optB88-vdW//rev-vdW-DF2 run on reaction 4/3 RuOF4(g) + 4/3 SiH4(g) → Ru(s) + 1/3 RuO4(g) + 4/3 SiF4(g) + 8/3 H2(g) (remark: this method missed its lab check, putting depositions too far uphill) finished: electronic reaction energy = -10.93 eV, reaction free energy with each gas at 1 bar (200 °C) = -11.69 eV, reaction free energy with each gas at 1 bar (300 °C) = -11.84 eV, reaction free energy with each gas at 1 bar (400 °C) = -11.99 eV
RPBE//rev-vdW-DF2 run on the reaction Mo(N(CH3)2)4(g) + 2 N2H4(g) → Mo(s) + 8 HCN(g) + 12 H2(g) (remark: this method missed its lab check, putting depositions too far uphill) finished: electronic reaction energy = 10.65 eV, reaction free energy with each gas at 1 bar (200 °C) = -3.52 eV, reaction free energy with each gas at 1 bar (300 °C) = -5.83 eV, reaction free energy with each gas at 1 bar (400 °C) = -8.18 eV